compound & theory & reaction barrier [eV] & reaction energy [eV] \\
\hline
the reaction of HF and H2O with F2(HO)Si-OSiH3 & B3LYP-D4 (PySCF, basis: jun-cc-pV(Q+d)Z) & 0.158 & -0.060 \\
exchange channel of the reaction between F$_{3}$Si–OCF$_{3}$ and COF$_{2}$ & OrbMol (a learned potential, on PBE0 structures) & 1.753 & -0.436 \\
attack on HF$_{2}$Si–OSiF$_{3}$ by two HF molecules & B3LYP-D4 (Psi4, basis: jun-cc-pV(Q+d)Z) & 0.367 & -0.137 \\
combined attack of HF and CH$_{3}$OH on H$_{3}$Si–OH & OrbMol (a learned potential, on PBE0 structures) & -0.090 & -0.436 \\
F$_{2}$(H$_{3}$SiO)Si–OCF$_{3}$ + HF & B3LYP-D4 (Psi4) & 1.101 & -0.365 \\
the reaction of HF and CH3OH with F2(HO)Si-OH & OrbMol (a learned potential, on PBE0 structures) & -0.277 & -0.336 \\
F$_{2}$(H$_{3}$C)Si–OCF$_{3}$ + HF & MP2 (PySCF) & 1.037 & -0.370 \\
exchange channel of the reaction between F$_{3}$Si–OSiF$_{3}$ and CF$_{2}$ & OrbMol (a learned potential, on PBE0 structures) & 1.631 & -0.233 \\